First-principles data

hexagonal SrAu₂In(10-10) slab [P6₃/mmc], 12.4 Å film by r²SCAN => work function 3.18 eV
tetragonal V₂Ir₃Al(110) slab [P4/mmm], 3.9 Å film by PBEsol => work function 4.88 eV
TiNb2Si2 [P4/mbm], (100) surface, 10.0 Å film by LDA => work function 4.30 eV
tetragonal Sr₄Sb₂N(100) slab [I4/mmm], 5.0 Å film by r2SCAN+SOC => work function 3.43 eV
hexagonal GaAl₅(11-20) slab [P-6m2], 7.1 Å film by MS0 => work function 4.17 eV
ScVSb, (001) film, about 13 Å thick (on the ordered crystal's own axes) by HSE12s => work function 3.60 eV
rhombohedral Hf₆AlN(11-20) slab [R-3], 12.4 Å film by r²SCAN => work function 3.69 eV
LaAuIn, (001)-oriented slab, about 12 Å thick (on the ordered crystal's own axes), with Sr for the outermost La by r²SCAN => work function 2.71 eV
tetragonal YCu₂Si₂(100) slab [I4/mmm], 3.9 Å film by LDA => work function 4.30 eV
TaAu, (101)-oriented slab, about 8 Å thick ({221} on the underlying cubic axes) by WC => work function 4.27 eV
NaAlSi [P4/nmm], (100) surface, 12.3 Å film by PBEsol => work function 3.41 eV
monoclinic Ti₅O₂(001) slab [C2/c], 10.7 Å film by HSE06 => work function 2.92 eV
monoclinic Sc₂CrC₂(001) slab [C2/m], 11.0 Å film by HSE06 => work function 3.18 eV
tetragonal ordered LaAs₀.₅Sb₀.₅(110) slab [P4/mmm], 9.4 Å film by PBEsol => work function 3.76 eV
tetragonal Ti₂VFe(110) slab [P4/mmm], 8.3 Å film by HSE03 => work function 4.27 eV
tetragonal Ir₅ZnAl₄(101) slab [P4/mmm], 11.7 Å film by HSE06 => work function 3.77 eV
tetragonal BaRhPdSb₂(100) slab [P4/nmm], 7.0 Å film by PBEsol => work function 3.69 eV
rhombohedral Hf₂CSb(11-20) slab [R-3m], 10.1 Å film by rev-vdW-DF2 => work function 4.34 eV
tetragonal ZrV₂B₂(100) slab [I4/mmm], 5.1 Å film by mBEEF (remark: doubtful) => work function 3.99 eV
monoclinic TiPt₂CuAl₂(110) slab [P2/m], 7.5 Å film by r²SCAN => work function 4.24 eV
rhombohedral MgIr₂Zn₆(11-20) slab [R-3m], 3.6 Å film by HSE06 => work function 3.87 eV
rhombohedral AuCu₂Sn₄(0001) slab [R-3m], 8.9 Å film by optB88-vdW => work function 4.30 eV
tetragonal CoNiCu₃Al₅(110) slab [P4mm], 6.2 Å film by PBEsol+SOC (remark: doubtful) => work function 4.77 eV
tetragonal RhPtCu₄(110) slab [P4/mmm], 7.7 Å film by TM => work function 5.02 eV